First-principles data

Formula	System	Method	Remark	Formation energy E_f with respect to gaseous H2 [eV]	E_ads − E_ads(clean surface), positive if weaker [eV]
H adatom on Cl-precovered, Si-terminated NbSi2(10-12) (3.9 Cl/nm²)	simulation cell of 1.53 nm² in the surface plane	optB88-vdW//rev-vdW-DF2	the same calculation in rev-vdW-DF2 missed its lab check on clean surfaces	-0.24	0.19